thulium borate (C2/c, No. 15); a learned potential, on slabs that it relaxed and DFT didn't; weighted surface energy ⟨γ⟩ from the Wulff construction (slabs optimised with an ML potential, not with DFT) 1.20 J/m^2; Wulff area fraction of the main facet family from slabs relaxed with a machine-learning potential but not with DFT 44 %; flatness of the equilibrium crystal shape from slabs relaxed with a machine-learning potential rather than DFT 1.04; equilibrium morphology elongation (slabs optimised with an ML potential, not with DFT) 1.65; ECS sphericity from MLFF-relaxed slabs without DFT relaxation 0.88
BaNiSn3 (I4mm); a learned potential, on slabs that it relaxed and DFT didn't; weighted surface energy ⟨γ⟩ from the Wulff construction (slabs optimised with an ML potential, not with DFT) 0.86 J/m^2; Wulff area fraction of the main facet family from slabs relaxed with a machine-learning potential but not with DFT 40 %; flatness of the equilibrium crystal shape from slabs relaxed with a machine-learning potential rather than DFT 1; equilibrium morphology elongation (slabs optimised with an ML potential, not with DFT) 1.06; ECS sphericity from MLFF-relaxed slabs without DFT relaxation 0.96
BaGaGeH (P3m1), face: (0 0 1); a learned potential, on slabs that it relaxed and DFT didn't; weighted surface energy ⟨γ⟩ from the Wulff construction (slabs optimised with an ML potential, not with DFT) 0.90 J/m^2; Wulff area fraction of the main facet family from slabs relaxed with a machine-learning potential but not with DFT 37 %; flatness of the equilibrium crystal shape from slabs relaxed with a machine-learning potential rather than DFT 1.01; equilibrium morphology elongation (slabs optimised with an ML potential, not with DFT) 1; ECS sphericity from MLFF-relaxed slabs without DFT relaxation 0.96; relative area of the {001} form in the equilibrium morphology (slabs optimised with a machine-learning force field, not by DFT) 13 %
F₆NbTl (R3̄, No. 148); a learned potential, on slabs that it relaxed and DFT didn't; weighted surface energy ⟨γ⟩ from the Wulff construction (slabs optimised with an ML potential, not with DFT) 0.17 J/m^2; Wulff area fraction of the main facet family from slabs relaxed with a machine-learning potential but not with DFT 50 %; flatness of the equilibrium crystal shape from slabs relaxed with a machine-learning potential rather than DFT 1; equilibrium morphology elongation (slabs optimised with an ML potential, not with DFT) 1.02; ECS sphericity from MLFF-relaxed slabs without DFT relaxation 0.92
AsCa₂CuF₂ (P6₃/mmc, No. 194); a learned potential, on slabs that it relaxed and DFT didn't; weighted surface energy ⟨γ⟩ from the Wulff construction (slabs optimised with an ML potential, not with DFT) 0.77 J/m^2; Wulff area fraction of the main facet family from slabs relaxed with a machine-learning potential but not with DFT 38 %; flatness of the equilibrium crystal shape from slabs relaxed with a machine-learning potential rather than DFT 1.14; equilibrium morphology elongation (slabs optimised with an ML potential, not with DFT) 1; ECS sphericity from MLFF-relaxed slabs without DFT relaxation 0.93
BaGaSiH (P3m1), face: (0 0 1); a learned potential, on slabs that it relaxed and DFT didn't; weighted surface energy ⟨γ⟩ from the Wulff construction (slabs optimised with an ML potential, not with DFT) 0.90 J/m^2; Wulff area fraction of the main facet family from slabs relaxed with a machine-learning potential but not with DFT 52 %; flatness of the equilibrium crystal shape from slabs relaxed with a machine-learning potential rather than DFT 1.05; equilibrium morphology elongation (slabs optimised with an ML potential, not with DFT) 1; ECS sphericity from MLFF-relaxed slabs without DFT relaxation 0.95; relative area of the {001} form in the equilibrium morphology (slabs optimised with a machine-learning force field, not by DFT) 12 %
BaEr2O4 (Pnma); a learned potential, on slabs that it relaxed and DFT didn't; weighted surface energy ⟨γ⟩ from the Wulff construction (slabs optimised with an ML potential, not with DFT) 1.25 J/m^2; Wulff area fraction of the main facet family from slabs relaxed with a machine-learning potential but not with DFT 31 %; flatness of the equilibrium crystal shape from slabs relaxed with a machine-learning potential rather than DFT 1.1; equilibrium morphology elongation (slabs optimised with an ML potential, not with DFT) 1.01; ECS sphericity from MLFF-relaxed slabs without DFT relaxation 0.94
B₂Rh₅Sc₂Te (P4/mbm, No. 127); a learned potential, on slabs that it relaxed and DFT didn't; weighted surface energy ⟨γ⟩ from the Wulff construction (slabs optimised with an ML potential, not with DFT) 1.85 J/m^2; Wulff area fraction of the main facet family from slabs relaxed with a machine-learning potential but not with DFT 27 %; flatness of the equilibrium crystal shape from slabs relaxed with a machine-learning potential rather than DFT 1.04; equilibrium morphology elongation (slabs optimised with an ML potential, not with DFT) 1; ECS sphericity from MLFF-relaxed slabs without DFT relaxation 0.96